DFT results

W4NbSi10 (I4/mmm) by GGA-PBEsol => average volume per atom 14 Å3/atom
W7Al8NiO32 (C2) by r2SCAN+U => elastic shear modulus 130 GPa, elastic modulus 329 GPa